DFT results

Q: What does hybrid DFT (HSE06) give for a neutral vacancy on the niobium sublattice (site 2 of 2) in Nb3Ca2O8 (C2/m, #12) (26-atom cell, chemical potentials of the pure elements) (remark: doubtful: it includes the strain energy of another functional's geometry)?
A: The defect formation enthalpy ΔHf is 0.03 eV.

Task: estimate the TM result for a neutral vacancy on the nitrogen sublattice (site 3 of 4) in TaZr7C4N4 (Pm, #6) (32-atom cell, chemical potentials of the pure elements) (remark: doubtful: it includes the strain energy of another functional's geometry).
Answer: defect formation enthalpy ΔHf 2.47 eV

Q: What does DFT-PBEsol give for a neutral vacancy on the palladium sublattice in Bi2Pd3S2 (I213, #199) (28-atom cell, chemical potentials of the pure elements)?
A: The defect formation enthalpy ΔHf is 1.06 eV.

Task: estimate the DFT (r2SCAN) result for a neutral vacancy on the zirconium sublattice in Rh2MnZr (P4/mmm, #123) (32-atom cell, chemical potentials of the pure elements) (remark: not the ground state).
Answer: defect formation enthalpy ΔHf 3.84 eV

Task: estimate the DFT (r2SCAN) result for a neutral vacancy on the zinc sublattice (4-fold site) in TiZn2O4 (Imma, #74) (28-atom cell, chemical potentials of the pure elements).
Answer: defect formation enthalpy ΔHf 5.96 eV

Task: estimate the SevenNet-0 (machine-learned potential) result for a neutral vacancy on the germanium sublattice (site 1 of 2) in ScGe2TaO8 (I-4m2, #119) (24-atom cell, chemical potentials of the pure elements).
Answer: defect formation enthalpy ΔHf 10.17 eV

Task: estimate the DFT (r2SCAN) result for a neutral vacancy on the sulfur sublattice (site 4 of 4) in ordered Cd0.8Zn0.2S0.8Te0.2 (Cm, #8) (30-atom cell, chemical potentials of the pure elements).
Answer: defect formation enthalpy ΔHf 3.40 eV

Q: What does DFT-PBEsol give for a neutral vacancy on the germanium sublattice (site 2 of 8) in MoW2TaGe8 (Pm, #6) (24-atom cell, chemical potentials of the pure elements)?
A: The defect formation enthalpy ΔHf is 2.04 eV.

Task: estimate the DFT-PBEsol result for a neutral vacancy on the oxygen sublattice (site 1 of 3) in Ta2O5 (Pbam, #55) (28-atom supercell, O-rich conditions).
Answer: defect formation enthalpy ΔHf 6.07 eV

Task: estimate the DFT (r2SCAN) result for a neutral vacancy on the calcium sublattice in Ni4Ca3Si4 (I-43m, #217) (33-atom cell, chemical potentials of the pure elements).
Answer: defect formation enthalpy ΔHf 2.32 eV

Q: What does hybrid DFT (HSE06) give for a neutral N vacancy in InAl2NP2 (I-4m2) (30-atom cell, from the pure elements) (remark: doubtful: it includes the strain energy of another functional's geometry)?
A: The defect formation enthalpy ΔHf is 3.13 eV.

Task: estimate the optB86b-vdW result for a neutral Pd vacancy (next to 5 Pd, 8 Zn and 1 Zr) in ZrPd4Zn5 (P4/mmm) (40-atom cell, from the pure elements) (remark: doubtful: it includes the strain energy of another functional's geometry).
Answer: defect formation enthalpy ΔHf 1.47 eV

Q: What does hybrid DFT (HSE06) give for a neutral Mo vacancy in HfZrMoZn (F-43m) (32-atom cell, from the pure elements) (remark: doubtful: it includes the strain energy of another functional's geometry)?
A: The defect formation enthalpy ΔHf is 0.81 eV.

Q: What does WC give for a neutral vacancy on the chlorine sublattice in a sheet of LaH2Cl (72-atom cell, chemical potentials of the pure elements) (remark: doubtful: it includes the strain energy of another functional's geometry)?
A: The defect formation enthalpy ΔHf is 4.34 eV.

Task: estimate the vdW-DF2 result for a neutral silver-on-tin antisite (site 1 of 2) in Sn4AgRu (Fmmm, #69) (24-atom cell, chemical potentials of the pure elements) (remark: doubtful: it includes the strain energy of another functional's geometry).
Answer: defect formation enthalpy ΔHf -0.07 eV

Task: estimate the SCAN+rVV10 result for a neutral calcium-on-platinum antisite (4-fold site) in Pt3RhCa2Si4 (P-4m2, #115) (40-atom cell, chemical potentials of the pure elements) (remark: doubtful: it includes the strain energy of another functional's geometry).
Answer: defect formation enthalpy ΔHf 3.73 eV

Q: What does DFT (r2SCAN) give for a neutral vacancy on the tellurium sublattice in Sc3Sb2Te (P63/mmc, #194) (48-atom cell, chemical potentials of the pure elements)?
A: The defect formation enthalpy ΔHf is 4.33 eV.

Q: What does DFT-PBEsol give for neutral lithium in an interstitial position in ordered CdS0.5Se0.5 (Pm, #6) (24-atom cell, chemical potentials of the pure elements)?
A: The defect formation enthalpy ΔHf is -0.42 eV.

Q: What does DFT (LDA) give for neutral argon in an interstitial position in Al4FeSc2Si2 (I4/mmm, #139) (36-atom cell, chemical potentials of the pure elements) (remark: doubtful: it includes the strain energy of another functional's geometry)?
A: The defect formation enthalpy ΔHf is 5.34 eV.

Q: What does WC give for a neutral vacancy on the zinc sublattice in ZnTl2SiTe4 (I-42m, #121) (32-atom cell, chemical potentials of the pure elements) (remark: doubtful: it includes the strain energy of another functional's geometry)?
A: The defect formation enthalpy ΔHf is 2.19 eV.

Task: estimate the hybrid DFT (HSE06) result for a neutral Nb vacancy (site 4 of 5) in TaNb7P8 (Amm2) (32-atom cell, from the pure elements) (remark: doubtful: it includes the strain energy of another functional's geometry).
Answer: defect formation enthalpy ΔHf 5.18 eV

Task: estimate the optPBE-vdW result for a neutral vacancy on the antimony sublattice (site 3 of 8) in ordered In0.875Al0.125Sb (P1, #1) (32-atom cell, chemical potentials of the pure elements) (remark: doubtful: it includes the strain energy of another functional's geometry).
Answer: defect formation enthalpy ΔHf 1.41 eV

Task: estimate the revTPSS result for a neutral aluminum-on-gallium antisite (site 2 of 3) in ordered Ga0.75Al0.25N (R3m, #160) (32-atom cell, chemical potentials of the pure elements) (remark: doubtful: it includes the strain energy of another functional's geometry).
Answer: defect formation enthalpy ΔHf -1.93 eV

Q: What does PET-MAD-S 1.6 (machine-learned potential) give for a neutral vacancy on the strontium sublattice in AgPd4Sr (F-43m, #216) (24-atom cell, chemical potentials of the pure elements)?
A: The defect formation enthalpy ΔHf is 4.20 eV.